Calculated properties

Calculations on CaAu2P4 (space group I4/mmm) with SevenNet-0 (machine-learned potential) (remark: doubtful: it relaxed to a cell whose proportions differ from the given one's by over 8%) yield a lowest optical-branch frequency at the BZ center (negative for an imaginary mode) of -71.19 cm-1. With WC, we obtain for ordered Zr0.5Hf0.5N (space group R-3m) (lattice fixed to that of YHfN2) a N(E) within ~0.2 eV of EF of 0.348 states/eV per atom and an average band velocity magnitude at EF of 7.381 10⁵ m/s. Calculations on TaRe (space group Pm-3m) with MS2 yield a cell volume per atom of 15.9 Å³/atom. With HSE06, we obtain for CdZnGe (space group Cmcm) (remark: doubtful: it relaxed to a cell whose proportions differ from the given one's by over 8%) a cell volume per atom of 21.2 Å³/atom.